Calculated properties

compound, symmetry, system, functional, remark, result
BaSr2CaSb2O, "I4mm, #107", p-type carriers, r2SCAN + SOC, "The undoped crystal's own electrons and holes change the coefficient by 10 μV/K or more up to 10¹⁸ per cm³ at 900 K, and the second set's often at heavier doping and lower temperature too. Those values hang on the gap, and on giving electrons and holes the same relaxation time. r2SCAN usually makes a gap too narrow. HSE06 gives these bands a gap of 1.27 eV", Seebeck coefficient at 900 K and a carrier concentration of 1e+18 cm⁻³ 570 μV K⁻¹; Seebeck coefficient at 900 K and a carrier concentration of 1e+19 cm⁻³ 382 μV K⁻¹; Seebeck coefficient at 900 K and a carrier concentration of 1e+20 cm⁻³ 197 μV K⁻¹; Seebeck coefficient at 900 K and a carrier concentration of 1e+21 cm⁻³ 78 μV K⁻¹
Mg6Sn2Si, "Immm, #71", electron transport, r2SCAN + SOC, "The undoped crystal's own electrons and holes change the coefficient by 10 μV/K or more up to 10¹⁸ per cm³ at 300 K, up to 10¹⁹ at 600 K and up to 10²⁰ at 900 K, and the second set's often at heavier doping and lower temperature too. Those values hang on the gap, and on giving electrons and holes the same relaxation time. r2SCAN usually makes a gap too narrow. HSE06 gives these bands a gap of 0.26 eV", Seebeck coefficient at 900 K and a carrier concentration of 1e+18 cm⁻³ -111 μV K⁻¹; Seebeck coefficient at 900 K and a carrier concentration of 1e+19 cm⁻³ -154 μV K⁻¹; Seebeck coefficient at 900 K and a carrier concentration of 1e+20 cm⁻³ -253 μV K⁻¹; Seebeck coefficient at 900 K and a carrier concentration of 1e+21 cm⁻³ -110 μV K⁻¹
Sr3In2P4, "Pnnm, #58", p-type carriers, HSE06 + SOC, -, Seebeck coefficient at 900 K and a carrier concentration of 1e+18 cm⁻³ 642 μV K⁻¹; Seebeck coefficient at 900 K and a carrier concentration of 1e+19 cm⁻³ 445 μV K⁻¹; Seebeck coefficient at 900 K and a carrier concentration of 1e+20 cm⁻³ 256 μV K⁻¹; Seebeck coefficient at 900 K and a carrier concentration of 1e+21 cm⁻³ 106 μV K⁻¹
Ca2Ga2GeO7, "P2_1, #4", electron transport, r2SCAN + SOC, -, Seebeck coefficient at 900 K and a carrier concentration of 1e+18 cm⁻³ -522 μV K⁻¹; Seebeck coefficient at 900 K and a carrier concentration of 1e+19 cm⁻³ -326 μV K⁻¹; Seebeck coefficient at 900 K and a carrier concentration of 1e+20 cm⁻³ -147 μV K⁻¹
Zr3N4, Fd-3m, electrons, HSE06 + SOC, -, Seebeck coefficient at 900 K and a carrier concentration of 1e+18 cm⁻³ -571 μV K⁻¹; Seebeck coefficient at 900 K and a carrier concentration of 1e+19 cm⁻³ -374 μV K⁻¹; Seebeck coefficient at 900 K and a carrier concentration of 1e+20 cm⁻³ -188 μV K⁻¹
CaWO4, "I4_1/a, #88", p-type carriers, HSE06 + SOC, -, Seebeck coefficient at 900 K and a carrier concentration of 1e+18 cm⁻³ 849 μV K⁻¹; Seebeck coefficient at 900 K and a carrier concentration of 1e+19 cm⁻³ 650 μV K⁻¹; Seebeck coefficient at 900 K and a carrier concentration of 1e+20 cm⁻³ 452 μV K⁻¹; Seebeck coefficient at 900 K and a carrier concentration of 1e+21 cm⁻³ 256 μV K⁻¹
SrZrSi3O9, "P-6c2, #188", electron transport, HSE06 + SOC, -, Seebeck coefficient at 900 K and a carrier concentration of 1e+18 cm⁻³ -680 μV K⁻¹; Seebeck coefficient at 900 K and a carrier concentration of 1e+19 cm⁻³ -482 μV K⁻¹; Seebeck coefficient at 900 K and a carrier concentration of 1e+20 cm⁻³ -295 μV K⁻¹; Seebeck coefficient at 900 K and a carrier concentration of 1e+21 cm⁻³ -156 μV K⁻¹
C6H6N4O3Pb, P-1, holes, HSE06 + SOC, -, Seebeck coefficient at 900 K and a carrier concentration of 1e+18 cm⁻³ 773 μV K⁻¹; Seebeck coefficient at 900 K and a carrier concentration of 1e+19 cm⁻³ 574 μV K⁻¹; Seebeck coefficient at 900 K and a carrier concentration of 1e+20 cm⁻³ 375 μV K⁻¹; Seebeck coefficient at 900 K and a carrier concentration of 1e+21 cm⁻³ 174 μV K⁻¹
LiBa2ReN4, "P2_1/m, #11", p-type carriers, r2SCAN + SOC, -, Seebeck coefficient at 900 K and a carrier concentration of 1e+18 cm⁻³ 809 μV K⁻¹; Seebeck coefficient at 900 K and a carrier concentration of 1e+19 cm⁻³ 611 μV K⁻¹; Seebeck coefficient at 900 K and a carrier concentration of 1e+20 cm⁻³ 412 μV K⁻¹; Seebeck coefficient at 900 K and a carrier concentration of 1e+21 cm⁻³ 214 μV K⁻¹
Tl4GeS4, Cc, electrons, HSE06 + SOC, -, Seebeck coefficient at 900 K and a carrier concentration of 1e+18 cm⁻³ -714 μV K⁻¹; Seebeck coefficient at 900 K and a carrier concentration of 1e+19 cm⁻³ -516 μV K⁻¹; Seebeck coefficient at 900 K and a carrier concentration of 1e+20 cm⁻³ -320 μV K⁻¹; Seebeck coefficient at 900 K and a carrier concentration of 1e+21 cm⁻³ -131 μV K⁻¹
KAlMo2O8, "P-3m1, #164", electron transport, HSE06 + SOC, "The electrons are so heavy that they may hop rather than move in bands, which the calculation assumes", Seebeck coefficient at 900 K and a carrier concentration of 1e+18 cm⁻³ -864 μV K⁻¹; Seebeck coefficient at 900 K and a carrier concentration of 1e+19 cm⁻³ -666 μV K⁻¹; Seebeck coefficient at 900 K and a carrier concentration of 1e+20 cm⁻³ -467 μV K⁻¹; Seebeck coefficient at 900 K and a carrier concentration of 1e+21 cm⁻³ -267 μV K⁻¹
Ba(C2H2O4)(C2O4)·2H2O, "C2/c, #15", electron transport, r2SCAN + SOC, "The electrons are so heavy that they may hop rather than move in bands, which the calculation assumes", Seebeck coefficient at 900 K and a carrier concentration of 1e+18 cm⁻³ -793 μV K⁻¹; Seebeck coefficient at 900 K and a carrier concentration of 1e+19 cm⁻³ -594 μV K⁻¹; Seebeck coefficient at 900 K and a carrier concentration of 1e+20 cm⁻³ -395 μV K⁻¹; Seebeck coefficient at 900 K and a carrier concentration of 1e+21 cm⁻³ -189 μV K⁻¹